Calculated properties

Q: What does r²SCAN+rVV10 give for La$_3$AsSe$_3$ [R3c, #161]?
A: The net magnetic moment μ is 0.00 Bohr magnetons per atom.

Q: What does OFR2 give for RhPtSb$_2$ [P$\bar{3}$m1, #164]?
A: The net magnetic moment μ is 0.00 Bohr magnetons per atom.

Task: estimate the r²SCAN+D4 result for Ta$_3$S [P4/nmm, #129].
Answer: net magnetic moment μ 0.00 Bohr magnetons per atom

Q: What does r²SCAN+rVV10 give for Li2CaS2 [P-3m1]?
A: The net magnetic moment μ is 0.00 Bohr magnetons per atom.

Task: estimate the rev-vdW-DF2 result for L-SbOF.
Answer: net magnetic moment μ 0.00 Bohr magnetons per atom

Task: estimate the r²SCAN+D4 result for trigonal Y6AuTe5 [P-3m1].
Answer: net magnetic moment μ 0.00 Bohr magnetons per atom

Task: estimate the r2SCAN meta-GGA result for W3Ni2Ir3 [Amm2].
Answer: net magnetic moment μ 0.00 Bohr magnetons per atom

Task: estimate the DFT (PBEsol) result for TiSi2-type TiGe$_2$.
Answer: net magnetic moment μ 0.00 Bohr magnetons per atom

Task: estimate the r²SCAN+rVV10 result for Ca$_3$GeSe$_2$S$_2$ [P3$_1$, #144].
Answer: net magnetic moment μ 0.00 Bohr magnetons per atom

Task: estimate the HSEsol result for LuMg$_2$AuO$_4$ [P$\bar{3}$m1, #164].
Answer: net magnetic moment μ 0.00 Bohr magnetons per atom

Task: estimate the r2SCAN meta-GGA result for Ba$_3$SbN [Cmcm, #63].
Answer: net magnetic moment μ 0.00 Bohr magnetons per atom

Task: estimate the r²SCAN+U result for harmunite (CaFe$_2$O$_4$).
Answer: net magnetic moment μ 0.00 Bohr magnetons per atom

Task: estimate the r2SCAN meta-GGA result for NaCa$_3$Dy$_2$Ru$_6$Si$_6$ [P4mm, #99] (remark: 4f moments left out).
Answer: net magnetic moment μ 0.00 Bohr magnetons per atom

Q: What does r²SCAN+U give for Ga$_5$Cr$_7$O$_{17}$ [Cmcm, #63]?
A: The net magnetic moment μ is 0.00 Bohr magnetons per atom.

Q: What does r2SCAN meta-GGA give for Zr$_4$InC$_2$ [P6$_3$/mmc, #194]?
A: The net magnetic moment μ is 0.00 Bohr magnetons per atom.

Task: estimate the DFT (PBEsol) result for TiAl$_2$ [C2/m, #12].
Answer: net magnetic moment μ 0.00 Bohr magnetons per atom

Task: estimate the r2SCAN meta-GGA result for Hf(CN$_2$)$_2$ [P2$_1$/c, #14].
Answer: net magnetic moment μ 0.00 Bohr magnetons per atom

Q: What does HSE06 hybrid DFT give for ordered Hg$_{0.5}$Zn$_{0.5}$SnP$_2$ [I$\bar{4}$, #82]?
A: The net magnetic moment μ is 0.00 Bohr magnetons per atom.

Task: estimate the DFT (PBEsol) result for Y$_4$Sc$_3$S$_8$ [I4/mmm, #139].
Answer: net magnetic moment μ 0.00 Bohr magnetons per atom

Q: What does r2SCAN meta-GGA give for Sr2Ga2Se5 [Pna21]?
A: The net magnetic moment μ is 0.00 Bohr magnetons per atom.

Q: What does r2SCAN meta-GGA give for K$_2$LaIn$_3$B$_4$SbN$_4$ [P3m1, #156]?
A: The net magnetic moment μ is 0.00 Bohr magnetons per atom.

Task: estimate the r2SCAN meta-GGA result for Ba$_4$ZrSe$_6$ [R$\bar{3}$c, #167].
Answer: net magnetic moment μ 0.00 Bohr magnetons per atom

Task: estimate the r²SCAN+rVV10 result for ordered WTe$_{1.5}$Se$_{0.5}$ [P3m1, #156].
Answer: net magnetic moment μ 0.00 Bohr magnetons per atom

Task: estimate the r2SCAN meta-GGA result for ScPt$_2$ [I4$_1$/amd, #141].
Answer: net magnetic moment μ 0.00 Bohr magnetons per atom

Task: estimate the r2SCAN meta-GGA result for CaSn$_3$O$_7$ [P$\bar{1}$, #2].
Answer: net magnetic moment μ 0.00 Bohr magnetons per atom

Task: estimate the HSE06+D3 result for Cs$_2$LiAgTe$_2$ [P$\bar{4}$m2, #115].
Answer: net magnetic moment μ 0.00 Bohr magnetons per atom

Task: estimate the DFT-LDA result for Hf$_{15}$NbGe$_{16}$ [Cm, #8].
Answer: net magnetic moment μ 0.00 Bohr magnetons per atom

Task: estimate the r2SCAN meta-GGA result for CrMn5RhIr5Pd [P4/mmm].
Answer: net magnetic moment μ 0.03 Bohr magnetons per atom

Task: estimate the r2SCAN meta-GGA result for Cu$_2$Au$_4$Al$_3$ [Imm2, #44].
Answer: net magnetic moment μ 0.00 Bohr magnetons per atom

Task: estimate the r2SCAN meta-GGA result for Li2Be2O3 [Cmc21].
Answer: net magnetic moment μ 0.00 Bohr magnetons per atom

Q: What does r²SCAN+rVV10 give for Sr$_4$Sn$_5$As$_6$ [P3m1, #156]?
A: The net magnetic moment μ is 0.00 Bohr magnetons per atom.

Task: estimate the DFT (PBEsol) result for La$_4$Au$_9$Ga$_{24}$ [C2/m, #12].
Answer: net magnetic moment μ 0.00 Bohr magnetons per atom